| formula | symmetry | system | functional | remark | result |
|---|---|---|---|---|---|
| Ga2Al3PAs4 | R3m | Zn substituting for Al (site 2 of 3), 1 in 21 | HSE06 | doubtful: it includes the strain energy of another functional's geometry | substitutional energy 1.67 eV |
| NbMo₃S₂Se₆ | P3m1 | neutral Mo self-interstitial (Moᵢ), pure-element reservoirs, 36-atom supercell | LDA | doubtful: it includes the strain energy of another functional's geometry | formation energy 0.93 eV |
| Sr3CaPt2Cu2Al8 | Cm | - | HSE06 | - | computed band gap 0.00 eV |
| KCuCl2 | R-3m | (11-20) surface, 9.7 Å film | HISS | - | computed minimum direct band gap 5.484 eV |
| Mo3Al8 | C2/m | Re substituting for Mo (12-fold site), 1 in 9 | r2SCAN+SOC | doubtful: it includes the strain energy of another functional's geometry | substitutional energy 0.80 eV |
| Ca₂IrGaO₆ | C2/m | Al substituting for Ga (AlGa), sublattice concentration 1/4 | r2SCAN | - | substitutional energy -3.21 eV |
| CaO | - | Ge substituting for O (GeO), sublattice concentration 1/27 | rev-vdW-DF2 | doubtful: it includes the strain energy of another functional's geometry | substitutional energy 10.45 eV |
| Sc₃Al₂As₃Se₃ | Pmm2 | - | HSE06 | - | computed band gap 2.15 eV |
| MnGa₁₂ | Im3̄ | (001) surface plane, t_film = 11.2 Å | HSE06 | - | magnetic moment per atom 0.25 μB/atom |
| Ga₅PAs₃Sb | R3m | (112̄0) surface plane, t_film = 4.0 Å | WC | doubtful: it includes the strain energy of another functional's geometry | specific surface energy 0.53 J/m2 |
| Cs₂SiH₆ | P3̄m1 | - | PET-MAD-S 1.6 (machine-learned potential) | doubtful: it relaxed to a cell whose proportions differ from the given one's by over 8% | heat of formation -0.24 eV atom⁻¹ |
| B11 TiAu | P4/nmm | Re substituting for Ti, 1 in 16 | SOGGA | - | substitutional energy 1.54 eV |
| Nb₄MoS₁₀ | R3m | neutral S vacancy (VS) (site 5 of 10), simulation box of 45 atoms | vdW-DF3-opt1 | - | N(E) within ~0.4 eV of E_F 0.560 states/eV per atom |
| Sb₂AsS₂ | C2/m | Bi substituting for As (BiAs), sublattice concentration 1/6 | rev-vdW-DF2 | doubtful: it includes the strain energy of another functional's geometry | substitutional energy 0.27 eV |
| HfTiS2Se2 | Pm | neutral S vacancy (next to 1 Hf and 2 Ti), 24-atom cell | SCAN | - | N(E) within ~0.4 eV of E_F 0.407 states/eV per atom |
| Ir₂PtNiAl₄ | P4mm | - | MACE-MPA-0 (machine-learned potential) | - | lowest optical-branch frequency at the BZ center (negative for an imaginary mode) 57.75 1/cm |
| Zr₂GaN | R3m | (112̄0) surface plane, t_film = 9.7 Å | HISS | - | E_vac − E_F 3.07 eV |
| Zr₃NbCu₂ | P4/mmm | Ta substituting for Nb (TaNb), sublattice concentration 1/4 | r2SCAN | doubtful: the k-mesh, or the interpolation on it, may be too coarse | a-axis length 3.231 Å; c lattice constant 10.60 Å; mean dopant–neighbour distance over the 14 closest atoms 3.138 Å |
| Hf₃TiBi₂P₂ | P3m1 | Sb substituting for Bi (SbBi) (next to 6 Hf), sublattice concentration 1/8 | r2SCAN | - | N(E) within ~0.4 eV of E_F 0.328 states/eV per atom |
| TiS2 | P63mc | sheet, 3 layers | optPBE-vdW | - | ionisation energy 6.02 eV |
| tetragonal GeO₂ | - | Pd substituting for Ge (PdGe), sublattice concentration 1/16 | HSE06 | doubtful: it includes the strain energy of another functional's geometry | substitutional energy 4.38 eV |
| Ti2V2GaS8 | Imm2 | (110) surface, 14.5 Å film | HISS | doubtful | CBM depth below vacuum 5.21 eV |
| CaAg2 | Imma | neutral Ag vacancy, 24-atom cell, Ag-rich | r2SCAN | - | formation energy 0.78 eV |
| K3ScH5F | P1 | - | HSE06 | - | computed band gap 4.42 eV |